formula, symmetry, theory, result
monoclinic Ca₄Pt₂Zn₃, C2/m, r²SCAN, platinum 5d occupation number per atom 9.5; barycentre of the filled part of the Pt 5d band referenced to the Fermi energy -3.31 eV; zinc 3d occupation number per atom 10; barycentre of the filled part of the Zn 3d band referenced to the Fermi energy -7.34 eV
orthorhombic Cr₂FeIr₃, Cmmm, r²SCAN, Cr 3d partial density of states at the Fermi level per eV per Cr atom 0.62; Fe 3d partial density of states at the Fermi level per eV per Fe atom 0.39; Ir 5d partial density of states at the Fermi level per eV per Ir atom 0.57
Mg3Au4Al2, C2/m, r²SCAN, gold 5d occupation number per atom 9.7; barycentre of the filled part of the Au 5d band referenced to the Fermi energy -5.49 eV; aluminum 3p occupation number per atom 2.6; barycentre of the filled part of the Al 3p band referenced to the Fermi energy -3.70 eV
monoclinic Hf₂Ni₃Cu₄, C2/m, r²SCAN, plasma frequency 2.96 eV; RMS Fermi velocity 3.56 ×10⁵ m/s; ρ·λ 21.2 ×10⁻¹⁶ Ω m²; smallest principal plasma frequency 2.67 eV; maximum plasma frequency 3.40 eV; ρλ along the most favorable axis 16.4 ×10⁻¹⁶ Ω m²
rhombohedral Ca₄Ag₃, R-3m, r²SCAN, real permittivity ε′ at 633 nm -8.9; Im(ε) at 633 nm 5.0
monoclinic CuNi(SO₄)₂, P2₁/c, r2SCAN+U, electron effective mass along [001] 5.5 m0; effective electron mass in the b direction 12 m0
PdAu2Zn, I4/mmm, r²SCAN, palladium 4d occupation number per atom 9.5; barycentre of the filled part of the Pd 4d band referenced to the Fermi energy -2.69 eV; gold 5d occupation number per atom 9.8; barycentre of the filled part of the Au 5d band referenced to the Fermi energy -4.58 eV; zinc 3d occupation number per atom 10; barycentre of the filled part of the Zn 3d band referenced to the Fermi energy -7.50 eV
orthorhombic LiBi₃O₄Br₂, Amm2, r2SCAN shifted to the HSE06 gap, direct-transition absorption onset at α = 1 × 10⁴ cm⁻¹ 4.13 eV; calculated onset energy in excess of the band gap E_g 0.79 eV; direct-transition absorption onset at α = 10 × 10⁴ cm⁻¹ 4.34 eV; direct-transition absorption coefficient α(589 nm) 0.00 per μm; theoretical maximum power conversion efficiency of a 0.5 μm thick solar cell from direct absorption 0.0 %
hexagonal V₄GaC₂As, P-6m2, r²SCAN, interband contribution to ε_2 at 0.5 eV 59; interband contribution to ε_2 at 0.75 eV 47; interband contribution to ε_2 at 1 eV 32; interband contribution to ε_2 at 1.25 eV 31; interband contribution to ε_2 at 1.5 eV 33; interband contribution to ε_2 at 2 eV 20
IrAsO4, I41md, r²SCAN, mean Ir Bader volume 12.8 Å^3; mean As Bader volume 6.9 Å^3; mean O Bader volume 10.5 Å^3
Mn2Mo3O8, P63mc, HSE, calculated direct band gap 2.64 eV
monoclinic C₁₂H₁₆Br₂CuN₈, C2/c, r2SCAN+rVV10, net magnetization 0.03 μB/atom